Compound & Space group & Method & ρ [g/cc] & Mean distance to the closest neighbouring atom [angstrom] & a-axis length [angstrom] & Lattice parameter b [angstrom] & Lattice parameter c [angstrom] & Cell angle beta (conventional cell) [deg] \\
\hline
C$_{4}$H$_{10}$F$_{4}$SnS$_{2}$ & P2$_{1}$/c & HSE06+D3 & 2.323 & 1.363 & 7.221 & 11.53 & 12.21 & 116.9 \\